Simulation summary

Calculations on interstitial F in Au in Fm-3m (under 1 bar of F2, if no compound forms) with r²SCAN+rVV10 on rescaled r²SCAN geometries (remark: not checked against measurements) yield a log10 of the equilibrium concentration of dissolved F in atoms per host atom at 400 °C of -2.7 and a log10 of the equilibrium concentration of dissolved F in atoms per host atom at 800 °C of -3.1.
With r2SCAN meta-GGA, we obtain for vacancy-trapped fluorine in osmium (Os) in P6_3/mmc (vacancies in equilibrium, under 1 bar each of HF and H2, if no compound forms) (remark: not checked against measurements) a log10 of the equilibrium concentration of dissolved F in atoms per host atom at 100 °C of -81.4, a log10 of the equilibrium concentration of dissolved F in atoms per host atom at 400 °C of -47.0 and a log10 of the equilibrium concentration of dissolved F in atoms per host atom at 800 °C of -31.0.